HSE06@PBE gives the (001) surface of rock-salt BaO (Fm-3m) (16.8 Å film) a calculated energy gap of 3.35 eV. In experiments on bulk BaO (rocksalt, Fm-3m), the band gap is 4.0 eV.
GGA-PBEsol predicts that the point defect Mg_Mn in tetragonal RbMnSb (No. 129) (1 in every 8, with -1.5% equibiaxial strain parallel to (001) in the ordered crystal's frame) has a lattice parameter along the a axis of 4.497 Å, a cell parameter along the c axis of 8.767 Å, a doped-site bond distance d_avg, averaged over the 4 nearest neighbours of 2.823 Å and a per-atom volume change ΔV/V0 of 0.520 %.
revPBE+D3(BJ) gives the (100) surface of CaC2-type LuC2 (I4/mmm) (7.0 Å film) an E_vac − EF of 3.32 eV.
GGA-PBE predicts that the monoclinic In₂Si₂O₇(110) surface (No. 12) (5.2 Å thick layer) has an ionization potential (IP) of 7.25 eV.
HSEsol gives Ge4Si (C2/m) a calculated energy gap of 0.93 eV. Experiment gives Ge0.8Si0.2 (alloy, Fd-3m) a band gap of 0.86 eV (single crystal).
PET-MAD-S 1.6 (machine-learned potential) gives hexagonal ordered Hf₀.₂₅Zr₀.₇₅ (No. 194) a volume per atom of 23.4 Å³/atom.
GGA-PBE gives a neutral C interstitial in Hf3ZrN4 (Cm) (40-atom cell) a largest displacement magnitude among host-lattice atoms of 1.505 Å.
GGA-PBE predicts that the (101̄0) surface of sudburyite (PdSb) (7.2 Å thick layer) (remark: doubtful) has an electronic density of states near the Fermi level (within about 0.2 eV) of 0.858 states/eV per atom.
GGA-PBE predicts that the trigonal AuAsTe₂(112̄0) surface (No. 156) (9.4 Å thick layer) has an E_vac − EF of 4.18 eV.
DFT-LDA gives the tetragonal ordered CdS₀.₅Se₀.₅(110) surface (No. 123) (8.2 Å thick layer) an average distance from each atom to its closest neighbor of 2.675 Å, a film thickness measured between the outermost atomic centers of 5.744 Å and a min. internuclear distance of 2.576 Å.
SCAN predicts that the point defect V_Sn× in trigonal SnSi₅ (No. 156) (supercell size: 24 atoms) (remark: doubtful) has a total magnetization of the cell of 0.402 μ_B and a maximum local spin moment of 0.036 μ_B.
GGA-PBE predicts that tetragonal Hf₂TiN₃ (No. 139) has a lattice parameter along the a axis of 3.160 Å, a cell parameter along the c axis of 13.46 Å, a density ρ of 11.04 g cm⁻³, an average distance from each atom to its closest neighbor of 2.193 Å and a min. internuclear distance of 2.150 Å.
GGA-PBEsol gives rhombohedral Y₂ScAlO₆ (No. 146) a formation enthalpy of -3.51 eV/atom.
DFT-LDA predicts that the monoclinic ordered Sc₀.₅In₀.₅N(100) surface (No. 12) (20.4 Å thick layer) has an average distance from each atom to its closest neighbor of 2.220 Å, a film thickness measured between the outermost atomic centers of 18.18 Å and a min. internuclear distance of 2.121 Å.
GGA-PBEsol predicts that anatase HfO₂ has a lattice parameter along the a axis of 3.973 Å, a cell parameter along the c axis of 10.46 Å, a density ρ of 8.467 g cm⁻³, an average distance from each atom to its closest neighbor of 2.048 Å and an average distance from Hf to its 6 nearest neighbors of 2.071 Å. When HfO2 (phase not stated) is measured, the density is 10.1 g/cm³.
GGA-PBE gives θ-TaN (No. 187) a lattice parameter along the a axis of 2.950 Å, a cell parameter along the c axis of 2.898 Å, a density ρ of 14.82 g cm⁻³, an average distance from each atom to its closest neighbor of 2.236 Å and an average distance from Ta to its 6 nearest neighbors of 2.236 Å. Measurements on it find a = 2.936, c = 2.885 Å (B_h). Measurements on TaN (hexagonal, P-62m) find a density of 14.36 g/cm³ (theoretical density).
SevenNet-l3i5 (machine-learned potential) predicts that the point defect V_Ca× in NaCl-type CaSe (32-atom simulation cell, Se-rich chemical potentials) has an energy of formation of 1.54 eV.
GGA-PBE predicts that the point defect Si_Ge× (site 2 of 5) in trigonal Sn₂Ge₅Si₅ (No. 156) (36-atom supercell, referenced to the pure elements) has an energy of formation of 0.10 eV.
GGA-PBE gives a film, in (100) orientation, of SrSnP (thickness: approx. 9 Å, indexing: ordered cell, substitution: Ga for outermost Sn) an E_vac − EF of 2.75 eV.
PET-MAD-S 1.6 (machine-learned potential) gives Hf substituting for Ta in TiTaNb2C2 (P3m1) (1 in 4) a ΔE_sub of -0.06 eV.
GGA-PBE gives the point defect V_Al× (next to 2 N) in orthorhombic Ga₂Al₂N₃P (No. 25) (supercell size: 32 atoms) an electronic density of states near the Fermi level (within about 0.4 eV) of 0.125 states/eV per atom.
GGA-PBEsol gives the (001) surface of NiAl5 (P2/m) (12.9 Å film) (remark: doubtful: the cells may differ in a second way, such as a distortion that only some of them made, so their differences needn't come from the stated change) a surface energy per unit area of 0.94 J m⁻².
PET-OMat-S+D3(BJ) (machine-learned potential) predicts that monoclinic ZrSnS₂Se₂ (No. 10) has a GH of 20.77 GPa, a VRH-averaged elastic modulus E of 52.24 GPa and a Poisson's ratio νH in the Hill approximation of 0.258.
GGA-PBE gives the (101) surface of CoNiSi4 (P4/mmm) (6.2 Å film) a surface energy per unit area of 1.25 J m⁻².